Simulation summary

## Mg2TiO4 [P4122]
DD-PBE0 results
computed width of the largest electronic gap close to E_F: 5.982 eV
computed energy of the lowest unoccupied state relative to the highest occupied state: 5.982 eV

## Cu2CdSiS2Te2 [C2], Sb substituting for Te, 1 in 8
rVV10 results
computed width of the largest electronic gap close to E_F: 0.448 eV
computed energy of the lowest unoccupied state relative to the highest occupied state: 0.000 eV

## Y3CuO(100) [Cmcm, #63], 7.1 Å film
HSE06 results
electronic density of states near the Fermi level (within about 0.4 eV): 0.577 states/eV per atom

## Lu2ZrO5(001) [Cmcm, #63], 5.4 Å film
SevenNet-l3i5 (machine-learned potential) results
specific surface energy: 1.34 J m⁻²

## Sc3C(11-20) [R-3m, #166], 9.8 Å film
PBEsol results
specific surface energy: 1.59 J m⁻²

## Pb2SO4F2(001) [C2/c, #15], 4.1 Å film
PBEsol results
computed bandgap: 4.55 eV

## YHf2Zr3N6 [C2/m], (100) surface, 20.6 Å film
PBEsol results
specific surface energy: 1.71 J m⁻²

## MgSn4Te5 [C2/m], neutral Te vacancy (site 1 of 3), 30-atom cell, from the pure elements
HSE06 results
remark: doubtful: it includes the strain energy of another functional's geometry
defect formation enthalpy ΔH_f: 2.20 eV

## Cu2Ga4P2Se3S [C2, #5]
r2SCAN results
hole effective mass (harmonic mean over directions): 0.288 m_e
isotropic shear modulus μ (Hill approximation): 39.59 GPa
E_VRH: 101.6 GPa
ΔE_mix vs. I-4m2 CuGa2PSe2 and I-4m2 CuGa2PS2: 0.421 meV per atom
polycrystalline Poisson's ratio ν (Hill average): 0.283
isotropic aggregate V_P: 5.153 km/s

## Ni2CuAl2 [R3m, #160], neutral Ni-on-Cu antisite defect, 35-atom cell
r2SCAN results
electronic density of states near the Fermi level (within about 0.4 eV): 0.549 states/eV per atom

## SnSSe, neutral missing Sn atom (next to 4 S and 2 Se) in a sheet, 24-atom cell, from the pure elements
r2SCAN results
defect formation enthalpy ΔH_f: 4.46 eV

## scheelite-type ZrSiO4
HSE06 results
computed width of the largest electronic gap close to E_F: 6.051 eV
computed energy of the lowest unoccupied state relative to the highest occupied state: 6.051 eV
expt.: ZrSiO4 (phase not stated): band gap = 6.5 eV